DFT results

orthorhombic Al1 Ir1 Rh1 in Pmmm, #47 was studied in GGA-PBEsol, where its ΔEf equals 0.03 eV per atom.